Computed values

formula & space group & functional & result \\
\hline
LaMnO3 & P2_1/c & r2SCAN+U fit to orders, mean field & Curie temperature T_C in the mean-field approximation (energy-mapping method) 834 K \\
CrZnP & Pnma & DFT (r2SCAN) & D_calc 5.43 g/cm³; E_compound − E_competing phases 281 meV per atom; cohesive energy (E_coh) 2.88 eV per atom; DOS at E_F 0.21 per eV per atom \\